DFT results

Hf3Si3N8 (space group Imm2, orthorhombic) was studied in PET-MAD-S 1.6 (machine-learned potential), where its cell volume per atom equals 11.1 Å³ per atom.
Bi2O2Se (space group I4/mmm, tetragonal) (-2.4% uniaxial strain along [001]) was studied in MS2 (remark: without LO-TO splitting), where its highest optical phonon frequency at Γ equals 435 cm-1.
macedonite (PbTiO3) was studied in PBEsol, where its heat of formation equals -2.41 eV per atom. Measurements on it find a formation enthalpy of -286.5 kcal/mol, or -2.485 eV/atom (distorted CaTiO3 type, 298 K).
Cd3ZnSe4 (space group P2_1, monoclinic) (+1% uniaxial strain along [001]) was studied in PET-OMAD-S+D3(BJ) (machine-learned potential), where its cell volume per atom equals 25.8 Å³ per atom.
Within HSE06@PBE, HfZrGe2O8 (space group I-4, tetragonal) is found to have a calculated band gap of 5.89 eV.
Within PBEsol, a sheet of CaH2O2 (+3% biaxial strain in its plane) is found to have an electron affinity of 0.40 eV.
ScFeO3 (space group R3m) was studied in vdW-DF-C09 (remark: doubtful: it includes the strain energy of another functional's geometry), where its heat of formation equals -2.31 eV per atom.
SrCaCu2S4 (space group P4/mmm, tetragonal) was studied in SevenNet-l3i5 (machine-learned potential), where its stiffness matrix element C44 equals 18.93 GPa.
Within r2SCAN, CuH2N (space group I-4, tetragonal) (at 2 GPa) is found to have a cell volume per atom of 9.7 Å³ per atom.
Within PBEsol, CdZnTe2 (space group R3m, rhombohedral) is found to have a cell volume per atom of 31.1 Å³ per atom.
NaLi2F3 (space group Immm, orthorhombic) (at 3 GPa) was studied in HSE06@PBE, where its calculated band gap equals 10.12 eV.
BaTi2Sb2S (space group P4/mmm) was studied in r2SCAN, where its magnetic moment per atom equals 0.41 μB per atom.
ferberite (FeWO4) (space group P2/c) (no spin) was studied in PBE (remark: doubtful: the average over energy may be far from the value at the Fermi level itself, and can even change the other way), where its electronic density of states near the Fermi level (within about 0.4 eV) equals 0.617 states/eV per atom.
Within PBE, EuRu2GaAs (space group I4mm, tetragonal) (+1.5% biaxial strain in the (001) plane) is found to have a cell volume per atom of 19.1 Å³ per atom.
Nb2PtPdSi2 (space group Pmn2_1, orthorhombic) was studied in PBE, where its calculated band gap equals 0.00 eV.
Within PBE, an isolated sheet of TiZrTaSe6 is found to have a vacuum work function of 5.07 eV.
W2S3Se (space group P3m1, trigonal) was studied in LDA, where its heat of formation equals -0.93 eV per atom.
orthorhombic perovskite KNbO3 (+3% shear strain between [001] and [010]) was studied in PBE, where its ε_∞ (isotropic average) equals 5.160 and its wavenumber of the lowest-lying optical phonon at the Brillouin zone centre (negative if imaginary) equals 27.54 cm-1. Measurements on unstrained KNbO3 (Amm2) find an electronic permittivity of 4.69.
paraelectric LiNbO3 (space group R-3c) (+1% biaxial strain in the (11-20) plane) was studied in PET-OMat-S (machine-learned potential), where its strain energy equals 2.043 meV/atom and its half-trace of the in-plane stress tensor (compression negative) equals 2.918 GPa.
Within PBE+D3(BJ), O3-NiO2 (+2.4% biaxial strain in the (0001) plane) is found to have a calculated direct band gap of 1.028 eV.
LaMnGa2 (space group P4/mmm, tetragonal) (-1.2% biaxial strain in the (001) plane) was studied in PBEsol, where its strain perpendicular to the (001) plane equals 1.186 %.
MnFePtNi (space group Pmmm) was studied in PBEsol, where its a-axis lattice constant equals 3.639 angstrom, its lattice constant b equals 3.662 angstrom, its cell parameter along the c axis equals 3.679 angstrom, its ρ_calc equals 12.35 g/cm3 and its mean NN distance equals 2.581 angstrom.
Within MACE-MPA-0 (machine-learned potential), cubic LaAlO3 (space group Pm-3m) (+2.4% biaxial strain in the (111) plane) is found to have a strain energy of 16.75 meV/atom and a half-trace of the in-plane stress tensor (compression negative) of 9.736 GPa.
Bi2RuAlO6 (space group I4/m) was studied in MACE-MPA-0 (machine-learned potential), where its cell volume per atom equals 11.8 Å³ per atom.